We ran DFT-PBE on tetragonal CaTiO3 (I4/mcm) (+2.4% biaxial strain in the (001) plane) and found that its calculated smallest valence-to-conduction band gap at the same k-point is 2.115 eV. Experiment gives unstrained CaTiO3 (orthorhombic perovskite, Pnma) a smallest direct gap of 3.5 eV (Gamma-Gamma, approximate). We ran HSE06+D3(BJ)-ATM on CdZnSeTe (R3m) (-1.2% biaxial strain in the (10-10) plane) and found that its calculated smallest valence-to-conduction band gap at the same k-point is 1.547 eV. When LuScAl2O6 (I-42m) (on the lattice of LaScAl2O6) is calculated with PBEsol0, the calculated smallest valence-to-conduction band gap at the same k-point is 5.290 eV. We ran HSE06@PBE on GeSi3O8 (P3) and found that its calculated smallest valence-to-conduction band gap at the same k-point is 6.353 eV.